amorphous InGaZnO4 (cooled at 3 K/ps), In atom (neighbours O at 2.15, 2.16, 2.19, 2.19, 2.26 and 2.35 Å; nearest metal In at 3.30 Å; 4.85 Å from the defect) at an O vacancy (charge +1; the missing O was bonded to 1 In, 1 Ga and 2 Zn; nearest metals In at 1.7 Å, Ga at 2.0 Å, Zn at 2.3 Å, Zn at 2.6 Å and Ga at 3.5 Å) by HSE06 on r2SCAN geometries (remark: not checked against measurements; a learned potential made the glass; this method's Ga and In couplings were 30 to 70% too small in two measured radicals; the isotropic part lacks core polarization; this form is never the stable one in HSE06) => isotropic hyperfine constant A_iso of ¹¹⁵In 55.6 MHz, smallest-magnitude eigenvalue of the In-115 hyperfine matrix 54.9 MHz, ¹¹⁵In hyperfine interaction along the principal axis of second-strongest coupling 55.0 MHz, ¹¹⁵In hyperfine coupling tensor principal component (largest in magnitude) 56.9 MHz